Calculated properties

Na8IrPtO8 (sodium iridium platinum oxide) (P4/m) by PBEsol => mass per unit volume 4.894 g/cc, average nearest-neighbor distance 2.090 Å, lattice constant a 7.117 Å, lattice constant c 4.683 Å
Mg2ZrO4 (magnesium zirconium oxide) (I-42d) by PBEsol => mass per unit volume 3.574 g/cc, average nearest-neighbor distance 1.968 Å, lattice constant a 7.242 Å, lattice constant c 7.224 Å, average distance from Zr to its 4 nearest neighbors 1.972 Å
Na2LiN3O6 (Imm2) by PBE => mass per unit volume 2.049 g/cc, average nearest-neighbor distance 1.558 Å, lattice constant a 5.332 Å, b lattice parameter 10.55 Å, lattice constant c 5.500 Å, average distance from Na to its 7 nearest neighbors 2.499 Å
Ga2AlInO6 (gallium aluminum indium oxide) (Cm) by PBE => mass per unit volume 5.401 g/cc, average nearest-neighbor distance 1.872 Å, lattice constant a 12.73 Å, b lattice parameter 3.136 Å, lattice constant c 5.957 Å, β (conventional cell) 102.8 deg
Zn6P3BrCl2 (P31m) by PBE+D3(BJ) => mass per unit volume 3.894 g/cc, average nearest-neighbor distance 2.346 Å, lattice constant a 6.862 Å, lattice constant c 6.652 Å, average distance from Br to its 3 nearest neighbors 2.663 Å, average distance from Cl to its 3 nearest neighbors 2.544 Å
VNbTa4C2N4 (P3m1) by PBE => mass per unit volume 12.15 g/cc, average nearest-neighbor distance 2.205 Å, lattice constant a 2.961 Å, lattice constant c 17.06 Å, average distance from Nb to its 6 nearest neighbors 2.248 Å, average distance from V to its 6 nearest neighbors 2.164 Å
K4NaCuSb2 (potassium sodium copper antimonide) (R-3m) by PBEsol => mass per unit volume 2.974 g/cc, average nearest-neighbor distance 3.120 Å, lattice constant a 5.842 Å, lattice constant c 27.57 Å, average distance from K to its 7 nearest neighbors 3.574 Å, average distance from Na to its 7 nearest neighbors 3.636 Å
Al3InGa2As6 (P1) by PBEsol => mass per unit volume 4.594 g/cc, average nearest-neighbor distance 2.465 Å, lattice constant a 7.030 Å, b lattice parameter 7.030 Å, lattice constant c 7.031 Å, average distance from In to its 4 nearest neighbors 2.609 Å